Calculated properties

| Compound | Case | Theory | Remark | Result |
|---|---|---|---|---|
| monolayer of MgBr2 stacked on an identically oriented SnSe2 monolayer in the AbC BcA arrangement | sites lettered from the bottom, anions in capitals, strained to a common lattice | r2SCAN+rVV10 | not checked against measurements | energy relative to AbC AbC stacking 2.63 meV per unit cell; interlayer spacing between the facing atomic planes 3.306 Å; electrostatic potential step (vacuum above minus below) 103.3 mV; interlayer shear mode of rigid layers 13.4 cm-1; interlayer breathing mode of rigid layers 27.9 cm-1; electron transfer from the lower layer to the upper -2.75 ×10¹² cm⁻² |
| parallel bilayer of CdI2-type PbBr2 in AbC BcA stacking | sites lettered from the bottom, anions in capitals | DFT (LDA) | not checked against measurements | energy relative to AbC AbC stacking 2.44 meV per unit cell; interlayer spacing between the facing atomic planes 2.802 Å; interlayer shear mode of rigid layers 13.8 cm-1; interlayer breathing mode of rigid layers 24.2 cm-1 |
| PtS2-supported PtSSe layer (Se-Pt-S upward) in AbC CaB registry | sites lettered from the bottom, anions in capitals, strained to a common lattice | r2SCAN+rVV10 | not checked against measurements | energy relative to AbC AbC stacking 88.07 meV per unit cell; interlayer spacing between the facing atomic planes 3.773 Å; electrostatic potential step (vacuum above minus below) -663.4 mV |
| bilayer of HfSSe (S-Hf-Se from the bottom) in AbC CaB stacking | sites lettered from the bottom, anions in capitals | HSE06-D3(BJ) on r2SCAN+rVV10 geometries | not checked against measurements; sensitive to the layer spacing, which this method didn't relax | energy relative to AbC AbC stacking 122.94 meV per unit cell |
| bilayer of PtSSe (S-Pt-Se from the bottom) in AbC CaB stacking | sites lettered from the bottom, anions in capitals | DFT (LDA) | not checked against measurements | energy relative to AbC AbC stacking 175.56 meV per unit cell; interlayer spacing between the facing atomic planes 3.590 Å; electrostatic potential step (vacuum above minus below) 1234.2 mV |
| a parallel bilayer of CdCl2 on ZrSe2 in AbC BcA stacking | sites lettered from the bottom, anions in capitals, strained to a common lattice | optB86b-vdW | not checked against measurements; sensitive to the choice of valence shells | energy relative to AbC AbC stacking 11.42 meV per unit cell; interlayer spacing between the facing atomic planes 3.104 Å |
| parallel bilayer of CdI2-type ZnBr2 with its upper layer shifted 5/12 of the cell's long diagonal from AbC CaB stacking | sites lettered from the bottom, anions in capitals, AbC AbC is at 1/3 | r2SCAN+rVV10 | not checked against measurements | energy relative to AbC AbC stacking 6.13 meV per unit cell; interlayer spacing between the facing atomic planes 3.346 Å |
| parallel bilayer of CdI2-type ZnBr2 on HfSe2 in AbC CaB stacking | sites lettered from the bottom, anions in capitals, strained to a common lattice | rev-vdW-DF2 | not checked against measurements; sensitive to the choice of valence shells | energy relative to AbC AbC stacking 66.13 meV per unit cell; interlayer spacing between the facing atomic planes 3.740 Å |
| a bilayer of PtSSe (Se-Pt-S from the bottom) on HfS2 midway between AbC AbC and AbC BcA stacking | sites lettered from the bottom, anions in capitals, strained to a common lattice | optB86b-vdW | not checked against measurements; sensitive to the choice of valence shells | energy relative to AbC AbC stacking 23.99 meV per unit cell; interlayer spacing between the facing atomic planes 3.141 Å |
| a bilayer of PtSSe (Se-Pt-S from the bottom) on ZrS2 with its upper layer shifted 5/12 of the cell's long diagonal from AbC CaB stacking | sites lettered from the bottom, anions in capitals, strained to a common lattice, AbC AbC is at 1/3 | r2SCAN+rVV10 | not checked against measurements | energy relative to AbC AbC stacking 12.28 meV per unit cell; interlayer spacing between the facing atomic planes 3.104 Å; electrostatic potential step (vacuum above minus below) -663.0 mV |
| SnSe2-supported ZrSSe layer (Se-Zr-S upward) in AbC CaB registry | sites lettered from the bottom, anions in capitals, strained to a common lattice | r2SCAN+rVV10 | not checked against measurements | energy relative to AbC AbC stacking 81.00 meV per unit cell; interlayer spacing between the facing atomic planes 3.761 Å; electrostatic potential step (vacuum above minus below) -20.2 mV |
| a parallel bilayer of CdI2-type ZnCl2 in AbC CaB stacking | sites lettered from the bottom, anions in capitals | rev-vdW-DF2 | not checked against measurements | energy relative to AbC AbC stacking 46.00 meV per unit cell; interlayer spacing between the facing atomic planes 3.590 Å |
| ZrSSe on PtSe2 with the S plane at the interface (S-Zr-Se upward), AbC BcA stacking | sites lettered from the bottom, anions in capitals, strained to a common lattice | rev-vdW-DF2 | not checked against measurements; sensitive to the choice of valence shells | energy relative to AbC AbC stacking 25.66 meV per unit cell; interlayer spacing between the facing atomic planes 3.029 Å |
| bilayer of ZrSSe (S-Zr-Se from the bottom) midway between AbC AbC and AbC BcA stacking | sites lettered from the bottom, anions in capitals | HSE06-D3(BJ) on r2SCAN+rVV10 geometries | not checked against measurements; sensitive to the layer spacing, which this method didn't relax | energy relative to AbC AbC stacking 40.42 meV per unit cell |
| parallel bilayer of CdI2-type ZnBr2 on PtSe2 with its upper layer shifted 5/12 of the cell's long diagonal from AbC CaB stacking | sites lettered from the bottom, anions in capitals, strained to a common lattice, AbC AbC is at 1/3 | r2SCAN+rVV10 | not checked against measurements | energy relative to AbC AbC stacking 7.06 meV per unit cell; interlayer spacing between the facing atomic planes 3.299 Å; electrostatic potential step (vacuum above minus below) 186.0 mV |
| monolayer of MgCl2 stacked on an identically oriented ZrS2 monolayer in the AbC BcA arrangement | sites lettered from the bottom, anions in capitals, strained to a common lattice | rev-vdW-DF2 | not checked against measurements | energy relative to AbC AbC stacking 10.13 meV per unit cell; interlayer spacing between the facing atomic planes 3.113 Å; electrostatic potential step (vacuum above minus below) 66.7 mV; interlayer shear mode of rigid layers 15.9 cm-1; interlayer breathing mode of rigid layers 40.9 cm-1 |